Simulation summary

When P-site N at the 90° In-core Shockley partial in cubic InP in F-43m (Burgers vector 1/6⟨112⟩, line along ⟨110⟩, glide plane (111), core structure: glide set, with the double-period reconstruction, one defect per 16.7 Å of line) is calculated with DFT (r2SCAN), the distance from N to its nearest atom (in the bulk, charge 0) is 2.25 Å, the Löwdin charge of N (in the bulk, charge 0) is -0.81 e and the relaxation volume (in the bulk, charge 0) is -25.2 Å³.
We ran DFT (PBEsol) on N occupying an interstitial site at a ⟨100⟩ dislocation of edge character in cubic W in Im-3m (dislocation with b = ⟨100⟩ lying along ⟨011⟩ in the (011) slip plane, defect–image distance 8.9 Å along the line) and found that its distance from N to its nearest atom (at the core) is 1.98 Å, its Löwdin charge of N (at the core) is -0.57 e, its distance of its best site from the core's centre is 1.8 Å and its excess Voronoi volume of its best site in the clean core is 14.2 %.